w-BN (space group P63mc) (-2% biaxial strain in the (10-10) plane) was studied in PBEsol, where its lowest optical-branch frequency at the BZ center (negative for an imaginary mode) equals 468.3 cm-1.
SnSiO4 (space group C2) was studied in SevenNet-l3i5 (machine-learned potential), where its lowest optical-branch frequency at the BZ center (negative for an imaginary mode) equals 38.11 cm-1.